Simulation summary

Within DFT-r2SCAN, monoclinic Zr2NiGeSi [C2/m] is found to have a formation energy per atom of -0.92 eV atom⁻¹.